## clean β-Si3N4(0001) slab, Cl atom (bonded to Si of the surface) of reacted AlMe2Cl (split into Al (on N), 2 × CH3 (on Si) and Cl (on Si)), adsorbate coverage of 0.67 per nm²
PBEsol ΔSCF on r2SCAN+rVV10 geometries results
remark: not checked against measurements; the surface is metastable, as it has a lower form; other products may be lower
core-level Cl 2p3/2 binding-energy shift (relative to Cl bonded to Al in gaseous AlMe2Cl): -0.28 eV

## amorphous HfO2 with 6.7 OH groups/nm², Cl atom (bonded to Ta) of intact adsorbed TaCl5, adsorbate coverage of 0.84 per nm²
r2SCAN ΔSCF on r2SCAN+rVV10 geometries results
remark: not checked against measurements; one small patch, and a learned potential made the glass; a bond of the surface opens
E_B(Cl 2p3/2) − E_B(Cl 2p3/2 of gaseous TaCl5, site bonded to Ta at 2.27 Å): -2.54 eV
initial-state part of the Cl 2p3/2 shift (relative to Cl bonded to Ta in gaseous TaCl5, 2.27 Å from its heavy neighbour): -1.72 eV
final-state (screening) part of the Cl 2p3/2 shift (relative to Cl bonded to Ta in gaseous TaCl5, 2.27 Å from its heavy neighbour): -0.82 eV

## bare Mo(110), Cl atom (in Cl3Mo; bonded to Mo, and to 2 Mo of the surface) of the adsorbed product of the step MoCl4* → MoCl3* + Cl* (earlier: MoCl5 dissociates at its bond to Cl), coverage 0.89 per nm²
RPBE ΔSCF on r2SCAN+rVV10 geometries results
remark: not checked against measurements; the product may have lower forms
Cl 2p3/2 XPS chemical shift referenced to Cl bonded to H in the free HCl molecule after addition of the adsorbate-free surface's work function: -3.75 eV

## adsorbate-free Si(100) with buckled Si-Si dimers in a p(2×2) arrangement, Cl atom (bonded to Al) of intact adsorbed AlCl3, adsorbate coverage of 0.85 per nm²
HSE06 ΔSCF on r2SCAN+rVV10 geometries results
remark: not checked against measurements
E_B(Cl 2p3/2) − E_B(Cl 2p3/2, Cl bonded to Al in AlCl3 gas): -1.95 eV